Simulation summary

baddeleyite-type HfO2, Si–O complex (Si_Hf–O_i), q = -1, S = 1/2, approximately C1 symmetry by PBEsol on HSE06 geometries (remark: this charge is never the stable one) -> net spin magnetization summed over all Hf sites 0.00 electrons, net spin magnetization summed over all O sites 0.99 electrons, net spin magnetization summed over all Si sites 0.01 electrons